First-principles data

formula  system  functional  change in surface-normal dipole per cell at the TS vs. the pre-reaction surface (outward positive) [e Å]  transition-state Hirshfeld charge of the reacting silicon atom [e]  transition-state Hirshfeld charge of the reacting carbon atom [e]  transition-state Hirshfeld charge of the reacting fluorine atom [e]  Δμ_⊥ per cell (outward positive, post-step minus pre-step surface, any gas product gone) [e Å]
silicon (100) surface in the 2×1 reconstruction with one chlorine atom at each end of every dimer  etch step (*Si)2(*SiCl)Si• + CF4(g) → (*Si)2(*SiCl)SiF + CF3(g) (the dangling bond taking F from CF4), 1.18 nm² surface cell  r²SCAN+rVV10  0.30  0.09  0.34  -0.15  -0.07